Cs3RbSn4Bi2Sb2 (Cm), 1 + 1 superlattice by DFT (r2SCAN) → average distance from Bi to its 3 nearest neighbors 3.001 Å, average distance from Sb to its 3 nearest neighbors 2.960 Å